First-principles data

| crystal | space group | case | functional | result |
|---|---|---|---|---|
| LuScVFe3 | R3m | (10-17) surface | r²SCAN | surface energy 2.09 J/m2 |
| Mg2HgCdTe4 | I-4 | (101) slab | r2SCAN+rVV10 | surface energy 0.52 J/m2 |
| Au2RuO5 | Pmma | - | r²SCAN | density 8.20 g/cm3; energy above the convex hull of competing phases 40 meV/atom; cohesive energy Ec 3.92 eV atom⁻¹; DOS at the Fermi level 0.27 per eV per atom |
| Sc2Ge2SeF13 | P-1 | - | r2SCAN+rVV10 | G-modulus 21 GPa; Young modulus 52 GPa |
| Sr2CrMn2As2O2 | I4/mmm | - | r²SCAN | largest local moment 3.86 μB; Js 0.00 T; energy of the lowest non-ferromagnetic order relative to the ferromagnetic state -366 meV per magnetic atom |
| ThZr2Fe9 | R-3m | - | r²SCAN | volume per atom 15.0 Å³/atom |
| In2SiO5 | C2/c | - | PET-MAD, harmonic, on a structure that the potential relaxed and DFT didn't | lowest Γ-point optical phonon frequency from a machine-learned potential (negative if imaginary) 83 cm⁻¹; MLIP highest zone-center phonon frequency without the non-analytical correction 991 cm⁻¹; lowest vibrational wavenumber among modes that double the unit cell (machine-learned force field, negative when imaginary) 57 cm⁻¹; largest imaginary phonon frequency from a machine-learning potential (given as negative, 0 if none) 0 cm⁻¹; highest phonon wavenumber calculated with a machine-learning force field 1009 cm⁻¹; first moment of the normalised phonon DOS from a machine-learned potential 411 cm⁻¹ |
| Zn2TiTe4 | I-4 | - | r2SCAN+rVV10 | ΔHf -0.48 eV atom⁻¹ |